Computed values

orthorhombic ordered Ba<sub>0.5</sub>Ca<sub>0.5</sub>ZrO<sub>3</sub>(100) in Imm2, 5.9 Å film by MACE-MPA-0 (machine-learned potential) (remark: doubtful: the cells may differ in a second way, such as a distortion that only some of them made, so their differences needn't come from the stated change) → surface energy 0.8 J/m²
monoclinic ordered CdS<sub>0.5</sub>Se<sub>0.5</sub> in Cm by Stillinger-Weber (force field) → volume 26 Å³ per atom
monoclinic CaLaCu<sub>4</sub>Ge<sub>4</sub> in C2/m by PET-OMAD-S (machine-learned potential) → energy of formation -0.5 eV per atom
rhombohedral cesium germanium iodide (CsGeI<sub>3</sub>) in R3m, neutral vacant Cs site, 45-atom cell, from the pure elements by r²SCAN+rVV10 (remark: doubtful: it includes the strain energy of another functional's geometry) → defect formation energy 4.3 eV
tetragonal MgPb<sub>3</sub>O<sub>4</sub> in I4mm, 2D form, 2 layers by r²SCAN → calculated smallest direct gap 3.009 eV
orthorhombic GaAl<sub>2</sub>P<sub>2</sub>As in Imm2, neutral Al on the Ga site, 30-atom cell, from the pure elements by MACE-MPA-0 (machine-learned potential) → defect formation energy -0.4 eV
orthorhombic ordered Cd<sub>0.8</sub>Zn<sub>0.2</sub>Te in Imm2 by DFT-LDA → calculated band gap 0.5 eV [measured: Cd0.8Zn0.2Te (alloy, F-43m): optical gap 1.57 eV (300 K, transmission cut-on energy, optical transmission)]
orthorhombic PtPdSi<sub>2</sub> in Pmc2<sub>1</sub>, As substituting for Si (next to 4 Pd, 2 Pt and 2 Si), under +2.4% of biaxial strain in the (010) plane (on the ordered crystal's own axes), 25% As by GGA-PBE → density of states within about 0.4 eV of the Fermi level 0.349 states/eV per atom
orthorhombic Ga<sub>3</sub>Al<sub>3</sub>P<sub>5</sub>As in Pmm2, Si substituting for P (site 1 of 3), 1 in 10 by GGA-PBE (remark: doubtful) → net spin moment of the cell 0.436 μB, largest spin moment on one atom 0.054 μB
HfTiC2 in P4/mmm by PET-MAD-S 1.6 (machine-learned potential) → volume 11 Å³ per atom
Cu4Al3 in C2/m, (100) surface, 12.7 Å film by GGA-PBEsol → surface energy 1.5 J/m²
orthorhombic MoFe<sub>2</sub>B<sub>4</sub>(001) in Immm, 12.5 Å film by GGA-PBEsol → density of states within about 0.2 eV of the Fermi level 0.509 states/eV per atom, spin polarisation near the Fermi level -47.61 %, largest spin moment on one atom 1.632 μB
monoclinic CoCrSi<sub>2</sub>(100) in P2<sub>1</sub>, 9.1 Å film by GGA-PBE → work function 4.7 eV
C54-titanium disilicide, Mn substituting for Ti, 1 in 12 by GGA-PBE → density of states within about 0.4 eV of the Fermi level 0.368 states/eV per atom
CdI2-type platinum diselenide, 2D form, 2 layers by PBE+D3(BJ) → cleavage energy 0.7 J/m²
orthorhombic YScIn<sub>2</sub>N<sub>4</sub> in Pmm2 by r²SCAN → calculated band gap 1.9 eV